Simulation summary

[RPBE//r2SCAN+rVV10] bare Cu(111) surface, reaction Ru(acac)2(CO)2 → Ru(acac)(CO)2* + acac* (Ru(acac)2(CO)2 = bis(acetylacetonato)dicarbonylruthenium), surface cell area 1.48 nm² (remark: r2SCAN+rVV10 missed its lab check on barriers; a higher saddle may lie on the way): saddle-point energy relative to the isolated reactants = 1.85 eV
[ωB97M-V//r2SCAN+rVV10] a-HfO₂ (6.7 OH nm⁻²) bearing O-Ru(dmpd)* from O-H* + Ru(dmpd)2 → O-Ru(dmpd)* + Hdmpd, reaction Ru(dmpd)* + H2 → RuH* + Hdmpd, surface cell area 1.19 nm² (remark: not checked against measurements; one patch of a glass that a learned potential made; the precursor's own reaction is doubtful; the reference surface relaxed to a lower form): saddle-point energy relative to the isolated reactants = 0.01 eV, ΔE_rxn (separated reactants → adsorbed products) = -0.17 eV
[r2SCAN+rVV10] amorphous SiO₂ surface with an OH density of 4.1 nm⁻², reaction Ru(tmm)(CO)3 → Ru(tmm)(CO)2* + CO (Ru(tmm)(CO)3 = tricarbonyl(trimethylenemethane)ruthenium) at a full inhibitor layer of octylphosphonic acid (bound by OctPO3H2 + OH* → PC8H18O3* + H2O; 4.1 per nm²), less one molecule per cell,, surface cell area 1.45 nm² (remark: not checked against measurements; a higher saddle may lie on the way; from a constrained structure, not a true saddle; one patch of a glass that a learned potential made; the reference layer relaxed to a lower form; the slab has a lower form): saddle-point energy relative to the isolated reactants = 1.82 eV, transition-state energy relative to the adsorbed state = 2.39 eV, shift of the transition-state energy by the inhibitor, inhibited less uninhibited surface, each at its best site = 0.79 eV
[rev-vdW-DF2//r2SCAN+rVV10] bare Ru(0001) surface, reaction RuO4 → RuO3* + O* at a full inhibitor layer of (dimethylamino)dimethyl(octyl)silane (bound by SiMe2(nOct)(NMe2) → SiC12H28N* + ½ H2; 1.9 per nm²), surface cell area 1.57 nm² (remark: not checked against measurements; an unconfirmed saddle): saddle-point energy relative to the isolated reactants = -4.64 eV, shift of the transition-state energy by the inhibitor, inhibited less uninhibited surface, each at its best site = -0.10 eV
[r2SCAN+rVV10] clean TiN(100), reaction [C4H9S]* + GaCl3 → Cl* + [C4H9S]GaCl2 at a full inhibitor layer of butanethiol (bound by BuSH → C4H9S* + ½ H2; 5.6 per nm²), surface cell area 1.78 nm² (remark: not checked against measurements; from a constrained structure, not a true saddle; the reference layer relaxed to a lower form; the top may be a constrained point on the way into the layer): saddle-point energy relative to the isolated reactants = 1.01 eV
[optB88-vdW//r2SCAN+rVV10] bare W(110) surface, reaction MoCl5 → MoCl4* + Cl* at a full inhibitor layer of (3-aminopropyl)triethoxysilane (bound by APTES → SiC7H18NO2* + C2H5O*; 1.3 per nm²), surface cell area 1.48 nm² (remark: not checked against measurements; from a constrained structure, not a true saddle; the reference layer relaxed to a lower form): saddle-point energy relative to the isolated reactants = -4.12 eV, shift of the transition-state energy by the inhibitor, inhibited less uninhibited surface, each at its best site = 1.88 eV